{"compound": "AsC2InTa4", "space_group": "P-6m2", "method": "DFT-r2SCAN", "interband ε_2 at 0.5 eV": 56, "interband ε_2 at 0.75 eV": 28, "interband ε_2 at 1 eV": 31, "interband ε_2 at 1.25 eV": 28, "interband ε_2 at 1.5 eV": 19, "interband ε_2 at 2 eV": 18}
{"compound": "Al2Sn2Sr3", "space_group": "Immm", "method": "DFT-r2SCAN", "interband ε_2 at 3 eV": 12, "interband ε_2 at 5 eV": 5.0}
{"compound": "PSn", "space_group": "I4mm", "method": "DFT-r2SCAN", "interband ε_2 at 0.5 eV": 0.00, "interband ε_2 at 0.75 eV": 0.00, "interband ε_2 at 1 eV": 0.00, "interband ε_2 at 1.25 eV": 0.18, "interband ε_2 at 1.5 eV": 1.5, "interband ε_2 at 2 eV": 13}
{"compound": "NbRhZn", "space_group": "P63/mmc", "method": "DFT-r2SCAN", "interband ε_2 at 3 eV": 21, "interband ε_2 at 5 eV": 12}